Simulation summary

## HgPbAg2Se3S (space group Cm, No. 8)
r²SCAN+rVV10 results
shear modulus G: 10 GPa
Young's modulus: 28 GPa

## CaMgGeO4 (space group Pnma)
r²SCAN+U results
shear modulus G: 55 GPa
Young's modulus: 139 GPa